Calculated properties

According to r2SCAN+rVV10, tetragonal Tl2SnClF5 [I4mm] has an electron mass m* in the basal (ab) plane of 1.2 m0 and an effective mass of electrons along the crystallographic c axis of 0.34 m0.